Calculated properties

compound & symmetry & system & functional & remark & result \\
\hline
Cl interstitial in amorphous In-Ga-O (In:Ga = 1:2) & - & at a site where it rests at charge -1 as a chloride ion, with Cl bonded to Ga at 2.18 Å, Fermi level at the conduction band minimum, against ½Cl2 & DD-PBE0 & a learned potential made the glass; not checked against measurements; one site in one model; includes a lasting rearrangement of the glass & formation energy (charge -1) -1.14 eV \\
decomposition of SiH4* to SiH3* + H* over silicon-terminated tetragonal WSi2(112) with preadsorbed chlorine (8.0 atoms/nm²) & - & slab cell with a surface area of 1.24 nm² & rev-vdW-DF2 & this method missed its lab check on clean surfaces' barriers; the layer has a lower arrangement that the search missed; the surface itself rearranges; counts from the reactant's rearranged layer; may include a further rebuilding of the surface & energy of the transition state relative to the gas-phase reactant 1.45 eV; energy of the transition state less that on the clean surface, both relative to the gas 1.22 eV \\
amorphous phase of In-Ga-Zn-O with 1:1:2 cation stoichiometry & - & Ga atom (neighbours O at 1.82, 1.85 and 1.86 Å; nearest metal Ga at 3.04 Å; 1.89 Å from the defect) with the most spin in its sphere at an O vacancy with one H 2.2 Å away (charge 0; as H on metal; the missing O was bonded to 2 Ga and 1 Zn; the metals nearest to the vacant site are Ga at 1.9 Å, Zn at 2.5 Å, Ga at 2.7 Å, Zn at 3.1 Å and Zn at 3.2 Å) & LAK on r2SCAN geometries & a learned potential made the glass; this form is never the stable one in HSE06 & net s spin on the atom (in its PAW sphere) 0.109 electrons; net p spin on the atom (in its PAW sphere) 0.111 electrons; net d spin on the atom (in its PAW sphere) 0.003 electrons \\
Zr substituting for Ru in amorphous Ru70Ta30 & - & mean of the per-site values & DFT-r2SCAN & this method missed its lab check; a learned potential made the glass; some hops differ from the host atom's; only 2 sites gave a value; sites were chosen for an easy hop of the host's atom & activation energy of the vacancy hop relative to Ru's own (barrier difference less binding) -1.38 eV \\
interstitial O near SiO2 on Si-strained Si0.75Ge0.25(110) & - & distance to interface 1 = 3.3 Å, in a-SiO2, CN(Si) = 2 at q = 0, CN(Si) = 2 at q = -2 & DFT-r2SCAN & one site in one model; one charge is only metastable; its rebonding leaves an atom further out short of a bond; not converged with the cell's size; the same calculation in HSE06 missed its lab check & transition level above valence band of Si0.75Ge0.25 (-1/-2) 0.74 eV \\
pristine Rh(111) slab & - & band of the bend of SiH bonded to three Rh (2 modes per cell) at the reacting site before the step SiH3* → SiH2* + H* (earlier: SiH4 dissociates at its bond to H), 1.0 nm² per periodic cell & DFT-PBEsol & not checked against measurements; two H had left the Si atom beforehand, which the equation doesn't show & infrared intensity (per cell, field normal to the surface) 0.0 km/mol \\
the reaction SiHBr3* → SiBr3* + H* on Si-terminated HfSi(210) (axes b < c < a) & - & - & harmonic transition-state theory on rev-vdW-DF2 & this method missed its lab check on barriers; it probably has a faster way to split & log10 of the forward rate constant in s⁻¹ (200 °C) 12.4; log10 of the forward rate constant in s⁻¹ (300 °C) 12.4; log10 of the forward rate constant in s⁻¹ (400 °C) 12.4; log10 of the backward rate constant in s⁻¹ (300 °C, per site at unit coverages) 8.6; log10 of the reaction probability per collision from the gas (300 °C) 0.0 \\
fluorinated monoclinic HfO2(-111), with 18.3 F per nm² & - & surface Hf atom (bonded to 4 F and 4 O; 2.3 Å below the adsorbate-free surface's top heavy atom) beside intact adsorbed N2H4, coverage 0.76 per nm² & r2SCAN+rVV10 & the surface is metastable, as it has a lower form; a bond of the surface opens & shortest bond length Hf-F 1.94 Å; longest bond length Hf-F 2.25 Å; shortest bond length Hf-O 2.06 Å; longest bond length Hf-O 2.31 Å \\
Ba,Mo:HfO2, orthorhombic Pbcn, 6.25% Ba + 6.25% Mo on cation sites & - & zero stress, one Hf28Ba2Mo2O64 special quasirandom structure (SQS) & HSE06 on r2SCAN+rVV10 geometries & not checked against measurements & energy relative to the polar Pca21 phase -40.4 meV per formula unit \\
YF3(010) with a single YF3 unit added & - & reaction Y(CH3)* + 2 F* → YF2(CH3)(g) at the added Y atom (originally bonded to 6 F), 1.66 nm² slab cell & HSE06-D3(BJ)//r2SCAN+rVV10 & not checked against measurements & desorption energy of the etch product 3.29 eV \\
gas-phase insertion ScCp2Cl + SiH2 → Sc(SiH2Cl)Cp2 & - & - & PW6B95-D3(BJ)//ωB97X-D3(BJ) & the same calculation in ωB97M-V missed its lab check on transition metals' reaction enthalpies; the bond is only partly broken in the product & reaction enthalpy at 298 K -179.4 kJ/mol \\
hexagonal La2O3 & - & nitrogen–germanium complex (NO–GeLa), charge +3, spin 1/2, on the O site with 4 La at a mean 2.39 Å, about C1 symmetry, nucleus: Ge with 3 O at 1.75 to 1.77 Å and 1 N at 1.91 Å, part of the defect, 1.91 Å from the atom with the most spin & DFT-HSE06 & - & quadrupole coupling eQVzz/h of ⁷³Ge 31.5 MHz; field-gradient asymmetry η 0.78; net spin on the atom (in its Voronoi cell) 0.001 electrons; net s spin on the atom (in its PAW sphere) -0.005 electrons; net p spin on the atom (in its PAW sphere) -0.007 electrons; net d spin on the atom (in its PAW sphere) 0.005 electrons \\
low-density a-InGaZnO4 (ρ = 5.24 g/cm³) & - & In atom (bonded to 5 O; 3.12 Å from the defect) at an O vacancy with one H 2.8 Å away (charge -1; as H on metal; the missing O was bonded to 2 Ga and 2 Zn; the metals nearest to the vacant site are Ga at 1.5 Å, Ga at 1.6 Å, Zn at 2.5 Å, Zn at 2.8 Å and Ga at 3.6 Å) & HSE06 on r2SCAN geometries & such values missed their lab check, which had only other elements; a learned potential made the glass; metals trap two of the electrons, and in HSE06 such forms are almost never as stable as charge +1 & quadrupole coupling C_Q of ¹¹⁵In -219 MHz \\
the reaction PtF6(g) + 3 SiH3CH3(g) → PtSi(s) + 2 SiF3CH3(g) + 9/2 H2(g) + CH3(g) & - & - & CCSD(T) with measured sublimation enthalpies and rev-vdW-DF2's formation energy of the solid & - & reaction enthalpy at 298 K -19.71 eV \\
bare Au(111) & - & ordered monolayer of the amine C6H7N (R-NH2 → RNH2*, R = phenyl), 4.58 molecules per nm², 2 per cell & BEEF-vdW on rev-vdW-DF2 geometries & not checked against measurements; without the herringbone reconstruction & work function of the uncoated surface 5.38 eV \\
reaction Al(N(CH3)2)2(Me-amd)* → Al(N(CH3)2)(Me-amd)* + N(CH3)2* on Al-terminated NiAl(100) & - & Me-amd: N,N'-dimethylacetamidinate & r2SCAN+rVV10//rev-vdW-DF2 & the same calculation in rev-vdW-DF2 missed its lab check; the barrier may be far too high, as the path may not begin at the reactant's lowest pose; no saddle, as the path falls straight to the products & energy of the proposed path's top above the adsorbed reactant 0.93 eV; energy of the proposed path's top relative to the gas-phase reactant -3.44 eV \\
TaN & P-62m, #189 & Co in solid solution, chemical potentials bounded by the elemental phases or spontaneous vacancy formation, competing compounds not considered & optB86b-vdW on r2SCAN geometries & not checked against measurements; may not be converged with the cell's size; this route is in doubt & equilibrium activation energy of diffusion as an interstitial, from its most stable site (Ta-rich) 3.91 eV; equilibrium activation energy of diffusion as an interstitial, from its most stable site (N-rich) 6.59 eV \\
the reaction Ru(Me-amd)2(CO)2* + H* → Ru(Me-amd)(CO)2* + HMe-amd* on Ru(10-15) precovered with 11.8 H per nm² & - & 1.69 nm² cell, HMe-amd: N,N'-dimethylacetamidine, Me-amd: N,N'-dimethylacetamidinate & harmonic transition-state theory on r2SCAN+rVV10//rev-vdW-DF2 & the same calculation in rev-vdW-DF2 missed its lab check on clean surfaces' barriers; an adsorbed state may be short-lived; the barrier may be far too high, as the path may not begin at the reactant's lowest pose; the barrier may be too low, as DFT didn't follow the whole path; DFT didn't follow the whole path; may be too fast, as any rise to the separated fragments isn't counted & log10 of the forward rate constant in s⁻¹ (200 °C, per site at unit coverages) -13.0; log10 of the forward rate constant in s⁻¹ (300 °C, per site at unit coverages) -8.4; log10 of the forward rate constant in s⁻¹ (400 °C, per site at unit coverages) -5.3 \\
amorphous indium-gallium oxide (1:1 In:Ga) & - & In atom (neighbours O at 2.02, 2.08, 2.23 and 2.24 Å; H at 1.79 Å; nearest metal Ga at 2.89 Å; 1.79 Å from the defect) at an O vacancy holding two H (charge +2; as one H on metal and a hydroxyl; the missing O was bonded to 3 In and 1 Ga; nearest metals In at 2.0 Å, In at 2.2 Å, Ga at 2.4 Å, In at 2.8 Å and In at 3.8 Å) & LAK on r2SCAN geometries & such values missed their lab check, which had only other elements; a learned potential made the glass & quadrupole coupling C_Q of ¹¹⁵In 225 MHz; field-gradient asymmetry η 0.56 \\
the reaction Si2H6* → SiH3SiH2* + H* on Si-terminated Mo3Si(110) precovered with 5.9 I per nm² & - & 1.35 nm² cell & harmonic transition-state theory on optB88-vdW//rev-vdW-DF2 & the same calculation in rev-vdW-DF2 missed its lab check on clean surfaces' barriers; getting through the layer probably has a higher barrier & log10 of the backward rate constant in s⁻¹ (300 °C, per site at unit coverages) 10.8; log10 of the reaction probability per collision from the gas (300 °C, if the layer doesn't block it) -6.7 \\
bare SnO2 rutile (110) surface & - & surface Sn atom (bonded to 5 O, and to O of the adsorbate; 1.4 Å below the adsorbate-free surface's top heavy atom; one of 2 alike) beside reacted acetylacetone (enol) (split into C5H7O2 (on Sn) and H (on O)), surface coverage 0.78 nm⁻² & r2SCAN ΔSCF on r2SCAN+rVV10 geometries & its lab check passed, but had no case like this; other products may be lower & core-level Sn 3d5/2 binding-energy shift (relative to the substrate's own line) 0.19 eV; initial-state part of the Sn 3d5/2 shift (relative to the substrate's own line) 0.08 eV; final-state (screening) part of the Sn 3d5/2 shift (relative to the substrate's own line) 0.11 eV \\
Na-doped polar orthorhombic ZrO2 (Pca2₁) with Na on 6.25% of cation sites and charge-compensating vacancies on 4.69% of O sites & - & zero stress, one Zr30Na2O61 special quasirandom structure (SQS) & DFT-r2SCAN & not checked against measurements & mean optical permittivity 4.82 \\
amorphous In-Ga-Zn oxide (In:Ga:Zn = 3:2:1) & - & Zn atom (bonded to 4 O at 1.93 to 2.11 Å), defect-free, quenched sample 3 & LAK on r2SCAN geometries & such values missed their lab check; a learned potential made the glass & quadrupole coupling C_Q of ⁶⁷Zn 21.4 MHz \\
α-quartz GeO2 & - & hydrogen–nitrogen complex (H_i–N_O), charge 0, atom: O with 2 Ge at 1.76 to 1.77 Å, 2.2 Å from the defect & r2SCAN ΔSCF & such values missed their lab check & core-level O 1s binding-energy shift (relative to the perfect crystal) 0.14 eV; initial-state part of the O 1s shift (relative to the perfect crystal) 0.18 eV; final-state (screening) part of the O 1s shift (relative to the perfect crystal) -0.04 eV \\
In3AlAs4 & P-43m & Be on Al's site, an ordered alloy & DD-RSH-CAM + a hydrogenic model with r2SCAN's band mass & spin-orbit coupling matters here, and is left out; this method missed its lab check & transition level above valence band (0/-1) 0.04 eV; transition level below conduction band (0/-1) 1.11 eV \\
3C-SiC & F-43m & interstitial Co, charge +1, 2 unpaired electrons, no free-carrier scattering, 1e20 defects/cm³ & HSE06 (partly with r2SCAN force constants) + T-matrix and Boltzmann transport & the same calculation in r2SCAN missed its lab check on dopants that give free carriers; the defect's scattering is probably a little low; leaves out scattering by the defect's spin or reorientation; may not be converged in the phonon mesh; from a small supercell, whose images affect the defect strongly & lattice thermal conductivity at 300 K (free paths limited by boundaries to 20 nm) 29.8 W/(m K); lattice thermal conductivity at 300 K (free paths limited by boundaries to 100 nm) 63.1 W/(m K); lattice thermal conductivity at 300 K (free paths limited by boundaries to 1000 nm) 101 W/(m K) \\
Bi3SbTe6 & R-3m, #166 & interstitial zinc atom (Zn_i), atomically ordered alloy & r2SCAN+rVV10 with HSE06 band edges & a further charge may be stable; a lower state may be missing; this method missed its lab check & highest stable charge 2 e; lowest stable charge 0.00 e \\
Sc/1H-WSe2 free-standing monolayer with a four-Se vacancy cluster made of two adjacent empty columns (one Sc atom) & - & at the saddle point for penetration through the sheet & r2SCAN+rVV10 & - & distance from the sheet's mid-plane 0.46 Å; Bader charge of Sc 1.42 e; shortest Sc-W distance 2.49 Å; shortest Sc-Se distance 2.73 Å; deformation energy of the sheet 1.22 eV \\
Ge & - & nitrogen–gallium complex (NGe–GaGe), most stable geometry for each charge state & DFT-r2SCAN & - & lowest principal value of the elastic dipole (positive if it expands the crystal) (charge -1, Fermi level at the valence band top) -11.3 eV; middle principal value of the elastic dipole (positive if it expands the crystal) (charge -1, Fermi level at the valence band top) -8.9 eV; highest principal value of the elastic dipole (positive if it expands the crystal) (charge -1, Fermi level at the valence band top) -8.9 eV \\
amorphous Ga-Zn oxide (Ga:Zn = 5:1) & - & O atom (bonded to 1 Ga and 2 Zn; 3.30 Å from the defect) at interstitial H (charge -1; as a hydroxyl; nearest metals Ga at 2.5 Å, Ga at 2.5 Å, Ga at 2.5 Å, Zn at 2.6 Å and Ga at 3.2 Å) & LAK on r2SCAN geometries & such values missed their lab check; a learned potential made the glass; metals trap two of the electrons & quadrupole coupling C_Q of ¹⁷O 4.89 MHz \\
α-cristobalite SiO2(101) slab bearing 4.9 single silanols (≡Si-OH) per square nanometer of surface & - & band of the O-H stretch of weakly hydrogen-bonded OH bonded to Si (one mode per cell) at the reacting site after the step Si-O-H* + HfCl4 → Si-O-HfCl3* + HCl (earlier: SiCl4 binds at O-H and loses Cl as HCl, then H2O replaces the grafted group's Cl with OH, releasing HCl (three times)), 1.6 nm² per periodic cell & DFT-PBEsol & not checked against measurements; the product may have lower forms & infrared intensity (per cell, field normal to the surface) 170 km/mol \\
CoH(PF3)4 adsorbed on Co/Si-terminated CoSi(100) precovered with 5.1 CH3 per nm² & - & 1.56 nm² cell & rev-vdW-DF2 & this method missed its lab check on clean surfaces; it may split as it lands & adsorption energy (negative if bound) -0.43 eV; change in adsorption energy from the clean surface (positive if weaker) 0.29 eV \\